DFT results

With ωB97X-D3(BJ), we obtain for the saddle point for the gas-phase Zr(CH₃O)Cl₃ + CH₃OH → Zr(CH₃O)₂Cl₂ + HCl protonolysis reaction (singlet pathway) a length of the developing hydrogen–chlorine bond of 1.39 Å and a Mayer bond order of the forming H-Cl bond of 0.73.
With r2SCAN on HSE06 geometries, we obtain for the point defect Bi_Si in Si (charge 0, spin 1/2, about Td symmetry, nucleus: Si with 4 Si at 2.36 Å, 4.48 Å from the atom with the most spin, mean of 6 alike) (remark: the cell is far too small for this state) a site spin magnetisation (Voronoi-cell integration) of 0.003 electrons.
Calculations on a surface Co atom (bonded to 7 Si, and to Ti of the adsorbate; 0.7 Å below the adsorbate-free surface's top heavy atom) beside intact adsorbed Ti(OMe)4 on bare CoSi2(111), ending in a Si-Co-Si trilayer (coverage 0.91 per nm²) with RPBE ΔSCF on r2SCAN+rVV10 geometries (remark: its lab check passed, but had no case like this) yield a Co 2p3/2 CLS relative to the substrate component of 0.28 eV.
Calculations on La on Al's site next to La on Al's site in alpha-Al2O3 in R-3c (charge -1, spin 1/2, about C1 symmetry, nucleus: Al with 6 O at 1.81 to 1.99 Å, 3.86 Å from the atom with the most spin) with PBEsol on HSE06 geometries yield a ²⁷Al quadrupolar coupling constant of -4.78 MHz and a site spin magnetisation (Voronoi-cell integration) of 0.011 electrons.
Calculations on vacancy-mediated migration of Sb in Ni₂Al₃ in P3̄m1, trigonal (on the Al sublattice, in a pair with one Al vacancy) with RPBE on r2SCAN geometries (remark: not checked against measurements; the host rearranges differently round the pair and the lone vacancy; in the lowest pair an atom of Ni has filled the Al vacancy and left its own site empty) yield a solute–vacancy binding energy (positive = attractive) of 0.70 eV.
Calculations on a nearest-neighbor B_N–N_B pair in hexagonal BN (at the measured lattice, charge +1, spin 1/2, about Cs symmetry, nucleus: N with 3 B at 1.44 to 1.50 Å, 2.65 Å from the atom with the most spin) with DFT-HSE06 yield an isotropic part of the nitrogen-14 hyperfine tensor of 2.19 MHz, a ¹⁴N anisotropic hyperfine constant b (A∥ = a + 2b) of 2.55 MHz, a ¹⁴N NQCC of 0.25 MHz, an asymmetry parameter of the electric-field-gradient (EFG) tensor of 0.82, a site spin magnetisation (Voronoi-cell integration) of 0.048 electrons and a s-projected spin magnetization within the atom's PAW sphere of 0.001 electrons.
Calculations on the reaction Cu(hfac)2* → Cu(CF3C(O)CC(CF3)O)(hfac)* + H* on Al-terminated θ-CuAl2(001) precovered with 10.9 H per nm² (1.83 nm² cell, hfac: hexafluoroacetylacetonate) with harmonic transition-state theory on rev-vdW-DF2 (remark: this method missed its lab check on clean surfaces' barriers; the barrier may be too high, as the path starts above the reactants' lowest state; the surface itself rearranges; the layer rearranges into a higher form than its reference, and a lower one may exist; a lower path, on which other bonds change too, may exist; may be too fast, as any rise to the separated fragments isn't counted; further bonds break past the saddle) yield a log10(reaction probability per collision from the gas) at 300 °C, site blocking by the layer ignored of 0.0.
With RPBE on r2SCAN geometries, we obtain for Ni migration by the vacancy mechanism in IrSi in Pnma (on Si's site, paired with a vacancy of Si, axes b < a < c) (remark: not checked against measurements) a solute–vacancy binding energy (positive = attractive) of 0.27 eV.
Calculations on the gas-phase reaction Ru(CO)4(PF3) → Ru(CO)3(PF3) + CO with ωB97M-V//PBE0-D3(BJ) (remark: this method missed its lab check) yield a reaction free energy at 700 K and 1 bar of 26 kJ mol⁻¹.
Calculations on the breaking of the germanium-germanium bond in Ge(GeH₃)(OH)₂-GeH₃ (a molecular model of germanium) by the HF₂⁻ ion in water (extra explicit waters: 4, etchant: 1 M, mechanism: direct (no adduct), path: alternative to the lowest found) with r2SCAN-D4/SMD//B3LYP-D4 (remark: this method missed its lab check; ωB97M-V's barriers for Ge and SiGe are far above those from measured etch rates) yield a Gibbs free energy barrier at 25 °C (largest rise from the reactants or any preceding minimum) of 107.2 kJ mol⁻¹.
With DD-r2SCAN, we obtain for a nearest-neighbor Be_In–N_P pair in InP (lowest-energy structure taken separately for each charge) (remark: the pair may not be bound) a P_min (q = -1, E_F at VBM), lowest principal value of the elastic dipole tensor P_ij (P > 0 for expansion) of -24.3 eV, an intermediate principal value of the force dipole tensor (elastic dipole, positive for dilation of the crystal) in the -1 charge state, E_F at the valence band top of -21.0 eV and an elastic dipole tensor, max. principal value (q = -1, E_F at VBM, > 0 for expansion) of -21.0 eV.
With HSE06 on r2SCAN geometries, we obtain for a Ga atom (bonded to 4 O; 3.05 Å from the defect) at an O vacancy (charge +2; the missing O was bonded to 1 In and 2 Ga; nearest metals Ga at 2.0 Å, In at 2.4 Å, Ga at 3.0 Å, Ga at 3.1 Å and Ga at 3.2 Å) in amorphous multicomponent oxide with In, Ga and Zn cations in a mole ratio of 1:2:1 (remark: such values missed their lab check; a learned potential made the glass) a ⁷¹Ga quadrupole coupling constant (C_Q) of 21.2 MHz.